DFT results

LAK on r²SCAN geometries run on amorphous In-Zn oxide (In:Zn = 1:3), O atom (bonded to 1 In and 3 Zn; to 1 In and 4 Zn without the defect; 2.57 Å from the defect) at an O vacancy (charge +2; the missing O was bonded to 1 In and 4 Zn; nearest metals Zn at 2.0 Å, Zn at 2.1 Å, Zn at 2.3 Å, In at 2.4 Å and Zn at 3.0 Å) (remark: such values missed their lab check; a learned potential made the glass; includes a lasting rearrangement of the glass) finished: ¹⁷O NMR quadrupolar coupling parameter C_Q = -2.64 MHz
r²SCAN+rVV10 run on EtSH adsorbed on β-Si3N4(0001) with 6.0 Cl and 6.0 NH per nm², intact molecule, surface coverage 0.67 nm^-2 finished: surface deformation energy = 0.00 eV, E_def(adsorbate) = 0.00 eV, interaction energy of the strained adsorbate and surface in the distortion/interaction analysis = -0.28 eV, E_ads,nl (nonlocal dispersion part of the adsorption energy) = -0.18 eV
DD-PBE0 on HSE06 geometries run on tetragonal rutile SnO2, vanadium-on-Sn substitution, charge 0, spin 1/2, about D2h symmetry, nucleus: O with 3 Sn at 2.05 to 2.07 Å, 3.8 Å from the atom with the most spin, mean of 4 alike finished: ¹⁷O isotropic hyperfine coupling constant = -2.84 MHz, ¹⁷O dipolar hyperfine coupling T (A∥ = a_iso + 2T) = -0.52 MHz, oxygen-17 quadrupole coupling constant (QCC) = 6.57 MHz, integrated spin magnetization in the atom's Voronoi volume = 0.003 electrons
rev-vdW-DF2 run on AlCl3* on Al/Ni-terminated NiAl(110) bearing 2.4 pre-adsorbed 1-dimethylamino-2-propoxide (dmap) ligands per nm², 1.64 nm² cell, dmap: 1-dimethylamino-2-propoxide (remark: the layer has a lower arrangement that the search missed) finished: closest Al(ads)–Ni(surf) contact = 2.48 Å, shortest bond from adsorbate Al to surface Al = 3.00 Å, closest Cl(ads)–Al(surf) contact = 2.39 Å, maximum Al-Cl bond length within the adsorbate = 2.59 Å
LAK on r²SCAN geometries run on amorphous Ga-Zn oxide (Ga:Zn = 1:1), O atom (bonded to 2 Ga and 1 Zn; to 2 Ga and 2 Zn without the defect; 2.03 Å from the defect) at an O vacancy (charge +2; the missing O was bonded to 2 Ga and 1 Zn; nearest metals Zn at 1.6 Å, Ga at 2.2 Å, Ga at 2.6 Å, Zn at 3.2 Å and Ga at 3.3 Å) (remark: such values missed their lab check; a learned potential made the glass; includes a lasting rearrangement of the glass) finished: ¹⁷O NMR quadrupolar coupling parameter C_Q = 5.37 MHz
LAK on r²SCAN geometries run on a-In-Ga-O (cation ratio In:Ga = 1:5), Ga atom (bonded to 4 O at 1.81 to 1.92 Å), non-defective cell, melt-quench realization 8 (remark: such values missed their lab check; a learned potential made the glass) finished: ⁷¹Ga NMR quadrupolar coupling parameter C_Q = 21.3 MHz
r²SCAN+rVV10//rev-vdW-DF2 run on the reaction Hf(NH)Cl3* + H* → Hf(NH)Cl2* + HCl* on Hf/N-terminated HfN(100) (remark: the same calculation in rev-vdW-DF2 missed its lab check; freeing the products takes more than this barrier; the path's real top is probably higher; only an estimate, as no saddle converged; a reactant or product has no intact minimum) finished: E_act vs. separately adsorbed reactants = 3.49 eV
r²SCAN+rVV10 run on bare Ru(0001), band of the symmetric Ru-C stretch of CH3 bonded to three Ru (one mode per cell) at the reacting site after the step SiMe3* → SiMe2* + Me* (earlier: SiMe3(NMe2) dissociates at its bond to NMe2), 1.0 nm² cell (remark: the product may have lower forms) finished: d_avg of the bonds involved in the stretching mode = 2.282 Å, Cartesian interatomic force constant along the bond = 2.2 eV/Å²
r²SCAN run on diffusion of O along the Σ3 (111) symmetric tilt grain boundary with a [1-10] tilt axis in bcc Mo (remark: this method missed its lab check) finished: interstitial O migration energy along [1-10] = 1.64 eV, interstitial O migration energy along [11-2] = 1.65 eV
ωB97M-V with measured sublimation enthalpies run on reaction Cu(hfac)(vtms)(g) + 1/2 AlH3(N(CH3)3)(g) → Cu(s) + 1/2 AlH2(hfac)(g) + 1/2 Hhfac(g) + vtms(g) + 1/2 N(CH3)3(g), Hhfac: hexafluoroacetylacetone (enol), hfac: hexafluoroacetylacetonate, vtms: vinyltrimethylsilane, SiC5H12 (remark: this method missed its lab check) finished: ΔH_rxn(298 K) = -0.54 eV
r²SCAN+rVV10 run on orthorhombic Pca2₁ ZrO2, (011) film at +3% in-plane biaxial strain, single-domain switching, polar and nonpolar (spacer) layers trading places (remark: this method missed its lab check; real films switch at far lower fields) finished: homogeneous-switching coercive field from the path's steepest slope, forward = 7.7 MV/cm, E_c,int from the path's maximum slope, backward direction = 7.7 MV/cm
DD-PBE0 on HSE06 geometries run on GaAs, Ta-on-Ga substitution, charge +1, spin 1/2, about D2d symmetry, nucleus: As with 4 Ga at 2.45 to 2.46 Å, 4.73 Å from the atom with the most spin, mean of 4 alike (remark: the isotropic part lacks core polarization) finished: ⁷⁵As isotropic hfcc = -1.33 MHz, ⁷⁵As dipolar hyperfine coupling A_dip (A∥ = A_iso + 2A_dip) = 1.68 MHz
RPBE ΔSCF on r²SCAN+rVV10 geometries run on uncovered (111) face of iridium, Cl atom (bonded to 3 Ir of the surface; one of 2 alike) of the adsorbed product of the step WCl4* → WCl3* + Cl* (earlier: WCl5 dissociates at its bond to Cl), surface coverage 0.98 nm⁻² (remark: not checked against measurements; the product may have lower forms) finished: Cl 2p3/2 BE shift (after adding the work function of the surface without adsorbates, reference: Cl attached to H in HCl vapor) = -3.36 eV
ωB97M-V//ωB97X-D3(BJ) run on the gas-phase dissociation Nb(O)H(OiPr)2 → Nb(O)H(OiPr) + OiPr (remark: not checked against measurements) finished: D_0 = 4.92 eV
HSE06 run on missing Ge atom close to the SiO2/Ge(001) heterointerface, 4.9 Å past interface 1 into germanium, position bonded to 4 Ge, electron chemical potential at the Ge VBM, atomic chemical potential from Ge (remark: one site in one model; not converged with the cell's size; not checked against measurements) finished: ΔH_f (q = +1) = 3.43 eV, ΔH_f (q = 0) = 3.09 eV, ΔH_f (q = -1) = 3.14 eV, ΔH_f (q = -2) = 3.42 eV, ΔH_f (q = -3) = 4.12 eV
PBEsol on HSE06 geometries run on AlN, S-on-N substitution paired with a Ca-on-Al substitution, charge +1, spin 1/2, about Cs symmetry, nucleus: Al with 4 N at 1.86 to 1.90 Å, 1.9 Å from the atom with the most spin, mean of 2 alike finished: integrated spin magnetization in the atom's Voronoi volume = -0.001 electrons